Computed values

Formula & System & Method & Remark & Result \\
\hline
amorphous In-Ga-Zn oxide (In:Ga:Zn = 10:1:1) & O atom (neighbours In at 2.16 Å (which has 6 O), In at 2.19 Å (5 O), In at 2.21 Å (5 O), In at 2.41 Å (6 O); 1.77 Å from the defect) at an O vacancy (charge +2; the missing O was bonded to 3 In; nearest metals In at 1.7 Å, In at 2.3 Å, In at 2.4 Å, In at 3.1 Å and In at 3.3 Å) & HSE06 ΔSCF on r²SCAN geometries & not checked against measurements; a learned potential made the glass; includes a lasting rearrangement of the glass; without the cell's charged background, about 0.2 eV higher per unit of positive charge & O 1s binding energy relative to the average for oxygen in the defect-free film 0.28 eV \\
alpha-quartz SiO2 & carbon atom occupying a silicon lattice site complexed with a hydrogen interstitial, charge -1, atom: O with 1 C at 1.41 Å and 1 Si at 1.63 Å, 1.4 Å from the defect & HSE06 ΔSCF on r²SCAN geometries & such values missed their lab check & O 1s core-electron binding energy shift (ΔCEBE) relative to the pristine lattice -0.78 eV \\
bixbyite In2O3 & beryllium atom occupying an indium lattice site, charge -1, on the In site with 6 O at 2.13 to 2.23 Å, atom: O with 1 Be at 1.62 Å and 3 In at 2.22 to 2.31 Å, 1.6 Å from the defect & r²SCAN ΔSCF & such values missed their lab check & O 1s core-electron binding energy shift (ΔCEBE) relative to the pristine lattice -0.26 eV; initial-state contribution to the O 1s core-level shift relative to the perfect crystal -0.46 eV; final-state term of the O 1s CLS (referenced to the defect-free bulk) 0.20 eV \\
m-ZrO2 & rhodium atom occupying a zirconium lattice site, charge -1, atom: O with 3 Zr at 2.07 to 2.13 Å, 2.9 Å from the defect & PBEsol ΔSCF on r²SCAN geometries & such values missed their lab check & O 1s core-level shift relative to the same site in the perfect crystal -0.81 eV; O 1s core-level shift with respect to the site-averaged pristine bulk value -0.58 eV \\
cubic Y2O3 & silicon atom occupying an yttrium lattice site complexed with the oxygen self-interstitial, charge +1, on the Y site with 6 O at 2.25 to 2.33 Å, atom: O with 1 O at 1.47 Å, 1 Si at 1.75 Å and 2 Y at 2.62 to 2.82 Å, part of the defect & HSE06 ΔSCF on r²SCAN geometries & such values missed their lab check & O 1s core-electron binding energy shift (ΔCEBE) relative to the pristine lattice 4.01 eV \\
hydroxylated α-Al2O3(0001) slab carrying 15.3 bridging OH groups per square nanometer of surface & O atom (bonded to C and Ti; accepting 2 H bonds from O; one of 4 alike) of intact adsorbed Ti(OiPr)4, adsorption density 0.73 nm⁻² & PBEsol ΔSCF on r²SCAN+rVV10 geometries & not checked against measurements & core-level O 1s binding-energy shift (relative to O bonded to C and Ti in gaseous Ti(OiPr)4) -0.73 eV \\
low-density amorphous InGaZnO4 (4.75 g/cm³) & O atom (neighbours Zn at 2.08 Å (which has 4 O), In at 2.18 Å (6 O), In at 2.19 Å (5 O), In at 2.27 Å (5 O)), melt-quench model no. 3, without defects & r²SCAN ΔSCF & not checked against measurements; a learned potential made the glass & O 1s binding energy relative to the average for oxygen in the defect-free film 0.03 eV \\
N-incorporated SiO2 on the polar surfaces of 4H-SiC & O atom (bonded to 1 H at 1.03 Å, 1 C at 1.57 Å and 1 Si at 1.79 Å; bonded to the added H; 0.7 Å into the amorphous SiO2 from the interface at the C face (000-1) of 4H-SiC) at interstitial H (charge +1; 0.8 Å into the amorphous SiO2 from the interface at the C face (000-1) of 4H-SiC) in a stack & HSE06 ΔSCF & atoms' shifts narrowly missed their lab check; one small model of the interface & O 1s CLS vs. mean BE inside defect-free a-SiO2 2.57 eV \\